{"formula": "bare amorphous Al2O3", "case": "reaction Al(OCH3)* + CH3OH(g) → Al(OCH3)2* + H* (on O) at a top Al atom (originally bonded to 3 O), 1.11 nm² cell", "xc": "rev-vdW-DF2//r2SCAN+rVV10", "remark": "not checked against measurements; one patch of a glass that a learned potential made", "reaction energy of the ligand's uptake [eV]": -2.36}
{"formula": "(010) surface of fluorinated β-Ga2O3, 11.6 F atoms/nm²", "case": "reaction Ga* + PEt3(g) → Ga(PEt3)* at a top Ga atom (originally bonded to 3 F and 2 O), 1.37 nm² surface cell", "xc": "rev-vdW-DF2//r2SCAN+rVV10", "remark": "not checked against measurements; the surface is metastable, as it has a lower form", "reaction energy of the ligand's uptake [eV]": -2.37}
{"formula": "bare bixbyite In2O3(111)", "case": "reaction In* + CF3COOH(g) → In(CF3COO)* + H* (on O) at a top In atom (originally bonded to 5 O), 1.78 nm² cell", "xc": "HSE06-D3(BJ)//r2SCAN+rVV10", "remark": "not checked against measurements; a state may be metastable", "reaction energy of the ligand's uptake [eV]": -2.40}
{"formula": "chlorinated monoclinic HfO2(-111) surface at a Cl coverage of 9.2 nm⁻²", "case": "reaction HfBr2* + Cl* + HBr(g) → HfBr3* + HCl(g) at a top Hf atom (originally bonded to 4 O and 3 Cl), 1.31 nm² surface cell", "xc": "RPBE//r2SCAN+rVV10", "remark": "not checked against measurements; includes the strain of a crowded layer; may include a rearrangement of the surface", "reaction energy of the ligand's uptake [eV]": 0.06}
{"formula": "amorphous form of AlOF", "case": "reaction Al(Me2amd)2* + F* + H(Me2amd)(g) → Al(Me2amd)3* + HF(g) (Me2amd = N,N'-dimethylacetamidinate) at a top Al atom (originally bonded to 4 F and 2 O), with surface reconstruction, 1.39 nm² surface cell", "xc": "ωB97M-V//r2SCAN+rVV10", "remark": "not checked against measurements; a state may be metastable; one site of one small amorphous model", "reaction energy of the ligand's uptake [eV]": 1.54}
{"formula": "β-ZrF4 (-111) facet", "case": "reaction Zr(hfac)* + F* + Hhfac(g) → Zr(hfac)2* + HF(g) at a top Zr atom (originally bonded to 6 F), 1.80 nm² surface cell", "xc": "ωB97M-V//r2SCAN+rVV10", "remark": "not checked against measurements", "reaction energy of the ligand's uptake [eV]": 0.10}
{"formula": "5-fold site on the ScF3(100) surface", "case": "reaction Sc(acac)* + F* + Sn(acac)2(g) → Sc(acac)2* + SnF(acac)(g) at a top Sc atom (originally bonded to 5 F), 1.62 nm² surface cell", "xc": "ωB97M-V//r2SCAN+rVV10", "remark": "not checked against measurements; a state may be metastable; crowded by its periodic images", "reaction energy of the ligand's uptake [eV]": 0.11}
{"formula": "amorphous form of AlF3", "case": "reaction AlI2* + F* + SiI4(g) → AlI3* + SiFI3(g) at a top Al atom (originally bonded to 5 F), 1.39 nm² surface cell", "xc": "HSE06-D3(BJ)//r2SCAN+rVV10", "remark": "not checked against measurements; a state may be metastable; one site of one small amorphous model", "reaction energy of the ligand's uptake [eV]": 0.79}
{"formula": "β-ZrF4(100)", "case": "reaction Zr(OCH3)3* + F* + CH3OH(g) → Zr(OCH3)4* + HF(g) at a top Zr atom (originally bonded to 6 F), 1.54 nm² cell", "xc": "r2SCAN+rVV10", "remark": "not checked against measurements; a state may be metastable", "reaction energy of the ligand's uptake [eV]": 0.54}
{"formula": "HfF4(100) with one added HfF4 unit", "case": "reaction Hf* + F* + SiBr4(g) → HfBr* + SiFBr3(g) at the added Hf atom (originally bonded to 6 F), 1.52 nm² cell", "xc": "RPBE//r2SCAN+rVV10", "remark": "not checked against measurements", "reaction energy of the ligand's uptake [eV]": -0.09}
{"formula": "CuI (110)", "case": "reaction Cu* + pyridine(g) → Cu(py)* (py = pyridine) at a top Cu atom (originally bonded to 3 I), 1.52 nm² surface cell", "xc": "HSE06-D3(BJ)//r2SCAN+rVV10", "remark": "not checked against measurements; includes a rearrangement of the surface", "reaction energy of the ligand's uptake [eV]": -1.01}
{"formula": "amorphous form of GaF3", "case": "reaction Ga(acac)* + F* + Hacac(g) → Ga(acac)2* + HF(g) at a top Ga atom (originally bonded to 5 F), 1.39 nm² surface cell", "xc": "r2SCAN+rVV10", "remark": "not checked against measurements; a state may be metastable; one site of one small amorphous model", "reaction energy of the ligand's uptake [eV]": -0.31}